## Mg3Cu3S5Se [P3m1]
PET-OMat-S (machine-learned potential) results
softest optical mode frequency at q = 0 (negative if unstable): 25.83 cm⁻¹

## hexagonal diamond Si [P63/mmc], +2.4% uniaxial strain along [0001], other dimensions held
DFT-LDA results
softest optical mode frequency at q = 0 (negative if unstable): 105.5 cm⁻¹

## GaBC [P-6m2, no. 187]
DFT-LDA results
remark: doubtful: it relaxed to a cell whose proportions differ from the given one's by over 8%
softest optical mode frequency at q = 0 (negative if unstable): -130.4 cm⁻¹

## cubic CsPbF<sub>3</sub>
WC results
softest optical mode frequency at q = 0 (negative if unstable): -84.12 cm⁻¹

## BiSb3S6 [R3m]
PBE+D3 results
softest optical mode frequency at q = 0 (negative if unstable): 19.73 cm⁻¹

## MgCdZn<sub>2</sub>O<sub>4</sub> [P3m1, no. 156]
DFT (PBEsol) results
softest optical mode frequency at q = 0 (negative if unstable): 45.46 cm⁻¹

## InBN<sub>2</sub> [P-6m2, no. 187]
rev-vdW-DF2 results
softest optical mode frequency at q = 0 (negative if unstable): -516.3 cm⁻¹

## ordered Sn<sub>0.5</sub>Ge<sub>0.5</sub>O<sub>2</sub> [Cmmm, no. 65], strained +2.25% in shear between [010] and [001]
rigid-ion Morse (force field) results
softest optical mode frequency at q = 0 (negative if unstable): 163.0 cm⁻¹

## fluorite-type Al<sub>2</sub>Cu, +3% isotropic strain within the (001) plane
EAM (force field) results
softest optical mode frequency at q = 0 (negative if unstable): 247.0 cm⁻¹

## TaNbW2S4Se4 [P-6m2], +1.6% biaxial strain in the (0001) plane, other dimensions held
PBE+D3(BJ) results
softest optical mode frequency at q = 0 (negative if unstable): 14.14 cm⁻¹

## BiTeCl [P6<sub>3</sub>mc, no. 186], +1.5% strain applied along the [0001] axis
r2SCAN+D3(BJ) results
softest optical mode frequency at q = 0 (negative if unstable): 17.50 cm⁻¹

## WMoO6 [P21]
PET-MAD-S 1.6 (machine-learned potential) results
softest optical mode frequency at q = 0 (negative if unstable): 64.23 cm⁻¹